DFT results

C_i at the bcc Mo Σ33 (-2 -13 5)/(-3 -3 2) asymmetric boundary (33.6°) (site ranked 40 of 76 from the most stable by a learned potential, 0.72 solute atoms per nm²) was studied in r²SCAN + Landauer transport (remark: this method missed its lab check on pure metals' clean boundaries), where its excess specific resistance relative to the clean boundary equals 0.070 fΩ m², its resistance-area product equals 0.908 fΩ m², its average electron reflection coefficient, incident from the (-2 -13 5) grain equals 52.8 %, its average electron reflection coefficient, incident from the (-3 -3 2) grain equals 52.1 % and its specific Landauer conductance (per unit area) equals 0.5774 ×10¹⁵ S/m².

Ru cluster with 6 atoms on Cu(100) (lowest form found, unreacted with the surface) was studied in RPBE (remark: the same calculation in r2SCAN+rVV10 missed its lab check), where its Eb = [n E_adatom/slab − E_cluster/slab − (n − 1) E_slab]/n equals 1.38 eV, its energy required to detach a single atom from the cluster onto the bare surface as an isolated adatom equals 2.09 eV, its energy per atom above the bulk-metal reference equals 1.41 eV, its average binding energy per atom of the supported cluster, free-atom reference (positive = bound) equals 4.57 eV, its E_4 + E_2 − EN (adsorbed clusters, N the total number of atoms) equals 1.77 eV and its E_3 + E_3 − EN (adsorbed clusters, N the total number of atoms) equals 3.15 eV.

Within RPBE ΔSCF on r²SCAN+rVV10 geometries, a C atom (in C2H5; bonded to 2 H and C, and to 3 W of the surface; one of 2 alike) of reacted AlEt3 (split into C2H5Al (on W) and 2 × C2H5 (on W)) on bare W(110) surface (coverage 0.88 per nm²) (remark: not checked against measurements; other products may be lower) is found to have a core-level C 1s binding-energy shift (relative to C bonded to 2 H, C and Al in gaseous AlEt3, after adding the adsorbate-free surface's work function) of 0.35 eV.

the aqueous conversion of [Mn(NH3)(OH)(H2O)4]⁺ (octahedral, sextet) to [Mn(NH3)(OH)(H2O)3]⁺ (trigonal bipyramidal, sextet) (balanced by liquid water) was studied in PBE0-D3(BJ)/SMD//B3LYP-D4 with no outer waters (remark: not checked against measurements), where its standard Gibbs free energy change at 25 °C equals -2.0 kJ/mol.

Within HSE06 ΔSCF on r²SCAN geometries, an O atom (of a hydroxyl; neighbours Ga at 2.07 Å (which has 5 O), Zn at 2.15 Å (4 O), In at 2.46 Å (5 O); H at 0.970 Å; 0.97 Å from the defect) at interstitial H (charge -1; as a hydroxyl; nearest metals Ga at 2.4 Å, Zn at 2.6 Å, In at 2.8 Å, Zn at 3.3 Å and Zn at 3.4 Å) in a-InGaZnO4 at a low density of 4.75 g/cm³ (remark: a learned potential made the glass; metals trap two of the electrons, and in HSE06 such forms are almost never as stable as charge +1; includes a lasting rearrangement of the glass; without the cell's charged background, about 0.2 eV higher per unit of positive charge) is found to have an O 1s BE shift vs. mean O BE of the defect-free film of 1.35 eV.

Bi8Pt5I3 [C2/m] (r2SCAN structure, axes b < c < a) was studied in r²SCAN + Boltzmann transport with a constant mean free path (remark: this method missed its lab check; without dispersion, so weakly bound layers or chains may lie too far apart; so anisotropic that a polycrystal's value can lie far from the mean), where its Hall carrier density at 295 K from the absolute value of the average Hall coefficient equals 0.292 ×10²² cm⁻³ and its μH/λ at 295 K (mean free path λ in nm) equals 4.20 cm² V⁻¹ s⁻¹.

Within rev-vdW-DF2, TiCpCl3 adsorbed on Si-terminated C54-TiSi2(111) (remark: this method missed its lab check) is found to have a chemisorption or physisorption energy (negative if bound) of -0.59 eV and a ΔEf [Ti(s), CH4(g), HCl(g), H2(g) reference] of 0.55 eV.

Within HSE06-D3(BJ) on r²SCAN+rVV10 geometries, one He atom on free-standing monolayer h-BN with a triangular nine-atom hole (six B and three N) whose 9 rim atoms each carry one H (at the transition state for passing through) is found to have a computed HOMO–LUMO gap at the Γ point in a periodic sheet of 96 atoms of 5.50 eV.

Within r²SCAN+rVV10, Si2H6/Ni(111), clean surface (coverage 1.20 per nm², intact) (remark: partly dissociated, with a bond stretched by over 18%; at best metastable, as a reacted form is lower in r2SCAN+rVV10) is found to have an E_def,surf of 0.26 eV, an adsorbate contribution to the deformation energy of 3.65 eV, an adsorbate-surface interaction energy E_int at the adsorbed geometry of -7.73 eV and a dispersion component of the adsorption energy from the nonlocal correlation functional of -0.53 eV.

CH3CCHC(CH3)O adsorbed on Al/Ni-terminated NiAl(110) was studied in r²SCAN+rVV10//rev-vdW-DF2 (remark: the same calculation in rev-vdW-DF2 missed its lab check), where its formation energy (gas-phase references: CH4, H2O, H2) equals 5.20 eV.

Within r2SCAN, an O atom (neighbours Zn at 1.93 Å (which has 4 O), Zn at 1.96 Å (4 O), In at 2.22 Å (6 O), In at 2.32 Å (5 O)) in In-Zn-O in the amorphous phase (In:Zn at. ratio 1:2) (defect-free, quenched sample 1) (remark: not checked against measurements; a learned potential made the glass) is found to have an initial-state O 1s binding energy relative to the average for oxygen in the defect-free film of 0.09 eV.

Within ωB97M-V//ωB97X-D3(BJ), the gas-phase dissociative electron attachment e⁻ + Bi(SH)3 → Bi(SH)2 + SH⁻ (remark: not checked against measurements) is found to have an Eth (thermochemical, 0 K) of 0.01 eV.

Within r²SCAN+rVV10, polar orthorhombic (Pca21) ZrO2 with Ge on 6.25% of the cation sites ((111) film at +2% biaxial strain, one quasi-random Zr30Ge2O64 cell, single domain, axis 1 the long one and 3 along the polarization as counted from fluorite) (remark: not checked against measurements; the polar phase is strongly distorted) is found to have an e33 of -2.12 C/m2, an e31 of -2.83 C/m2, an e32 of -2.46 C/m2, an e15 of -0.45 C/m2 and an e24 of 1.02 C/m2.

Within rev-vdW-DF2, the band of the antisymmetric Al-N stretch of N bonded to three Al and Si (mixed with the skeletal bend at Al bonded to four N; one mode per cell) at the reacting site after the step SiMe3(NMe2) → SiMe3* + NMe2* on bare AlN(10-10) (0.9 nm² cell) (remark: the product may have lower forms) is found to have a harm. freq. of 638 1/cm.

Within ωB97M-V//PBE0-D3(BJ), the gas-phase reaction ReF6 + H2O → ReF5(OH) + HF (remark: not checked against measurements; spin-orbit coupling is treated only roughly) is found to have a ΔH_rxn at 298 K of 0.3 kJ/mol, a ΔrG (298 K, 1 bar) of -1 kJ/mol, a ΔrG (500 K, 1 bar) of -2 kJ/mol and a ΔrG (700 K, 1 bar) of -4 kJ/mol.

Within r²SCAN + SOC + Boltzmann transport with a constant mean free path, Pt5SiSb [P4/mmm] (r2SCAN structure) (remark: the same calculation in r2SCAN missed its lab check) is found to have a Hall carrier density at 295 K from the absolute value of the average Hall coefficient of 2.35 ×10²² cm⁻³ and a μH/λ at 295 K (mean free path λ in nm) of 1.56 cm² V⁻¹ s⁻¹.